With r2SCAN+rVV10, we obtain for AgAuAl2Te4 [#82] (evaluated at temperature T = 300 K) a lattice thermal conductivity (a) of 0.49 W/(m K), a lattice thermal conductivity (b) of 0.49 W/(m K) and a lattice thermal conductivity (c) of 0.38 W/(m K).

With HSE06+SOC, we obtain for ordered In0.125Ga0.875As [#216] a undoped Seebeck coefficient with scattering by density of states (600 K) of -818 μV/K and a undoped Seebeck coefficient with scattering by density of states (900 K) of -536 μV/K.

With r2SCAN+rVV10, we obtain for V3MoS8 [#8] (evaluated at temperature T = 600 K) a frequency below which heat is carried (50%) of 104 cm-1 and a frequency below which heat is carried (90%) of 207 cm-1.

With r2SCAN+rVV10, we obtain for Sr3Bi2Te2S4 [#166] (evaluated at temperature T = 300 K) a frequency below which heat is carried (50%) of 36 cm-1 and a frequency below which heat is carried (90%) of 110 cm-1.